Simulation summary

ωB97M-V//r2SCAN+rVV10 gives the reaction O-H* + SiH3(NMe2) → O-SiH3* + HNMe2 (first ligand exchange) on amorphous SiO<sub>2</sub> with 4.1×10¹⁴ OH/cm² (lateral cell area of 1.45 nm²) (remark: not checked against measurements; one patch of a glass that a learned potential made) an E<sub>ads</sub> before reaction (negative = bound) of -0.78 eV, a reaction energy after desorption of the gaseous product, relative to the separated reactants of -0.60 eV, an energy of the separated products relative to the separated reactants, at the best site found of -0.73 eV, a reaction energy from separated reactants to adsorbed products, before desorption of -1.26 eV and a desorption energy of the gas-phase product of 0.66 eV.